Simulation summary

With PBEsol+SOC, we obtain for the (001) face of PuCs2O2Cl4 in C2/m (5.9 Å film) (remark: doubtful: differences from other cells or methods may come from unequal k-meshes, smearings or other settings) a largest spin moment on one atom of 1.848 μB and a largest orbital moment on one atom, in size of 1.630 μB.
With DFT (PBEsol), we obtain for the (100) face of AgYS2 in C2 (10.0 Å film) a surface energy of 0.57 J/m².